The reaction O-[C3H9Si]* + Hf(NEtMe)4 → O-Hf(NEtMe)3* + [C3H9Si]NEtMe (Hf(NEtMe)4 = tetrakis(ethylmethylamido)hafnium) at a full inhibitor layer of (dimethylamino)trimethylsilane (bound by SiMe3(NMe2) + H* → SiC3H9* + C2H7N; 2.5 per nm²) on a-HfO2 slab with 6.7 surface OH per nm² (surface cell area 1.19 nm², p = 10 Pa) was studied in transition-state theory on HSE06-D3(BJ)//r²SCAN+rVV10 (remark: not checked against measurements; one patch of a glass that a learned potential made; with estimated vibrations), where its lg(r_net / s⁻¹) per site, competing pathways excluded, T = 150 °C equals -31.4, its lg(r_net / s⁻¹) per site, competing pathways excluded, T = 250 °C equals -26.2 and its lg(r_net / s⁻¹) per site, competing pathways excluded, T = 350 °C equals -22.6. C on Si's site next to a vacancy of N in β-Si3N4 (space group P63/m) (in its lowest form at each charge) was studied in HSE06 (remark: the supercell may bias an open shell's anisotropy; not checked against measurements), where its defect level E(+1/0) − Ev, hydrostatic strain with ΔV/V₀ = -1.5% equals 3.108 eV, its defect level E(+1/0) − Ev, hydrostatic strain with ΔV/V₀ = +1.5% equals 3.102 eV, its CTL (+1/0) referenced to the valence band edge, -2% in-plane biaxial strain on (001) equals 3.056 eV, its CTL (+1/0) referenced to the valence band edge, +2% in-plane biaxial strain on (001) equals 3.145 eV, its (+1/0) charge transition level above the VBM at -1% strain under uniaxial stress along [100], most favorable defect orientation equals 3.075 eV and its (+1/0) charge transition level above the VBM at +1% strain under uniaxial stress along [100], most favorable defect orientation equals 3.095 eV. β′-AgZn (space group Pm-3m) (r2SCAN structure) was studied in PBEsol + Boltzmann transport with a constant relaxation time (remark: the same calculation in r2SCAN missed its lab check on Hall coefficients for a constant mean free path; the mean Hall coefficient's sign depends on the scattering that is assumed), where its ordinary Hall effect (OHE) coefficient at 295 K (weak field, negative for electrons) equals 0.034 ×10⁻¹⁰ m³/C. Within LAK on r²SCAN geometries, an O atom (bonded to 1 In and 2 Ga; 2.20 Å from the defect) at an O vacancy (charge 0; the missing O was bonded to 2 In and 1 Ga; nearest metals In at 1.7 Å, In at 1.8 Å, Ga at 2.4 Å, Ga at 3.5 Å and In at 3.7 Å) in InGaZnO4 quenched into the amorphous state at 270 K ps⁻¹ (remark: such values missed their lab check; a learned potential made the glass; includes a lasting rearrangement of the glass) is found to have a ¹⁷O C_Q of 5.15 MHz. the electron-induced dipolar dissociation of gaseous TiOCl into Cl⁻ and TiO⁺ was studied in CCSD(T)//ωB97X-D3(BJ) (remark: not checked against measurements; some of this molecule's thresholds have a large triples correction), where its Eth (thermochemical, 0 K) equals 7.96 eV. SiCl4 on clean α-Al2O3(0001) (molecularly adsorbed at 0.73 per nm²) was studied in r²SCAN+rVV10 (remark: at best metastable, as a reacted form is lower in r2SCAN+rVV10), where its net charge of the adsorbed species by Bader partitioning equals 0.00 e and its vacuum-level change caused by the adsorbate equals -0.37 eV. Within transition-state theory on HSE06-D3(BJ)//r²SCAN+rVV10, the reaction AsH3(g) → AsH2* + H* (dissociative adsorption; AsH2 goes to the Ga atom and H to the P atom) at the two atoms of one dimer (bare Ga and bare P) on clean GaP(001)-2×4 with mixed dimers (2.36 nm² cell) (remark: r2SCAN+rVV10 missed its lab check on barriers) is found to have a log10 r (r in s⁻¹ per free site), from the gas phase at 1 Torr and 400 °C of 1.2, a log10 r (r in s⁻¹ per free site), from the gas phase at 1 Torr and 550 °C of 1.6, a log10 r (r in s⁻¹ per free site), from the gas phase at 1 Torr and 700 °C of 1.8, a log10 of the surface reaction rate constant in s⁻¹, starting from the adsorbed state, at 400 °C of 6.8, a log10 of the surface reaction rate constant in s⁻¹, starting from the adsorbed state, at 550 °C of 7.9 and a log10 of the surface reaction rate constant in s⁻¹, starting from the adsorbed state, at 700 °C of 8.6. amorphous Al-Sn-Zn-O (Al:Sn:Zn = 1:2:4) was studied in HSE06 (remark: a learned potential made the glass; not checked against measurements), where its ⟨me*⟩ equals 0.291 m₀. Within r²SCAN ΔSCF on r²SCAN+rVV10 geometries, an N atom (bonded to 2 C and Ti, and to Ir of the surface; one of 2 alike) of intact adsorbed Ti(NMe2)4 on (2×2)-O_fcc/Ir(111) at θ_O = 0.25 (adsorbed at a surface density of 0.98 × 10¹⁴ per cm²) (remark: its lab check passed, but had no case like this; partly dissociated, with a bond stretched by over 18%) is found to have a BE(N 1s) relative to the Fermi edge with single-line experimental calibration of 397.68 eV. Au3In2 (space group P-3m1) (r2SCAN structure) was studied in LAK + Boltzmann transport with a constant mean free path (remark: not checked against measurements; the lattice has imaginary phonons at 295 K in one or more functionals), where its orbital contribution to the transverse MR ratio (3-axis avg., B·λ = 100 T·nm) equals 1.6 %, its orbital contribution to the transverse MR ratio (3-axis avg., B·λ = 1000 T·nm) equals 47 %, its ordinary (orbital) longitudinal magnetoresistance averaged over three axes at a field–mean-free-path product of 100 T nm equals 0.84 % and its ordinary (orbital) longitudinal magnetoresistance averaged over three axes at a field–mean-free-path product of 1000 T nm equals 19 %. Within rev-vdW-DF2, a single N adatom on bare Ti-terminated TiN(111) is found to have a distance to the closest Ti atom at the energetically most favorable site of 1.93 Å, a zad − z_top(clean) at the lowest-energy site of 1.13 Å, a Bader charge in the ground-state adsorption site of -1.44 e and an unsigned Hirshfeld spin moment of the adatom in its ground-state adsorption site of 0.00 Bohr magnetons. tantalum-doped 2H-MoS2 (P63/mmc) at a doping level of 3.7×10²⁰ atoms/cm³ (2% Mo-site substitution) (layered bulk, periodic dopants (q = 0), undoped r2SCAN+rVV10 cell, w/o SOC) was studied in TASK on r²SCAN+rVV10 geometries (remark: the same calculation in HSE06 missed its lab check), where its hole optical mass from rigid-band filling of the pure host to the same carrier concentration equals 0.752 m₀ and its bare plasma frequency ωp of the pristine host under rigid-band p-type doping to the same carrier density equals 0.823 eV.